Simulation summary

- trigonal CaMg₂N₂ (calcium magnesium nitride) [P-3m1]: r²SCAN+U, scaled to measurement (remark: relaxed in a mixed state, so perhaps too high) energy of Mn²⁺'s emission from r2SCAN+U 1.97 eV
- tetragonal intermetallic TaPd₆Pt (001) [I4/mmm]: the study of adsorption in the RPA (on RPBE's orbitals and structures) energy of CO on one atom less that at its best other site, in the RPA 0.49 eV, energy of H on one atom less that at its best other site, in the RPA 0.38 eV
- tetragonal ZnAl₂Te₄ (zinc aluminum telluride) [I-42m], neutral V_Al center: r²SCAN+rVV10 change of the net moment by a vacancy 1 μB
- monoclinic Ba₇PbGa₃₂O₅₆ (barium lead gallium oxide) [C2]: DFT (r2SCAN) volume 14.9 Å³/atom
- monoclinic SbBF₈ [P2₁/c]: r²SCAN+rVV10 volume 13.7 Å³/atom
- cubic CaGa₂O₄ (calcium gallate) [Fd-3m], (100) surface plane: DFT (r2SCAN) surface energy 0.72 J/m2
- monoclinic Bi₂₄Ga₇AlO₄₈ (bismuth gallium aluminum oxide) [Cm]: r²SCANh formation energy -1.44 eV/atom
- orthorhombic Ba₂HfO₄ (barium hafnium oxide) [Pbam]: r²SCAN+rVV10 magnetic moment 0.00 μB/atom